Calculated properties

| Crystal | Case | Method | Remark | ΔE on doping of the lowest split CBM level (minority spin) [eV] | Minority-spin spectral weight of the lowest CBM sublevel [%] | Doping-induced energy shift of the second-lowest CBM sublevel, minority spin [eV] | Minority-spin spectral weight carried by the second-lowest level arising from the splitting of the conduction band minimum (CBM) [%] |
|---|---|---|---|---|---|---|---|
| 2H-WSe₂ (space group P63/mmc) with Ti replacing 4.17% of the W atoms (6.7×10²⁰ cm⁻³) | non-SOC calculation, bulk layered phase, ordered array of charge-neutral dopants, undoped lattice constants from r2SCAN+rVV10 | TASK on r2SCAN+rVV10 geometries | not checked against measurements; its carriers are neither clearly free nor bound | 0.018 | 39 | 0.101 | 56 |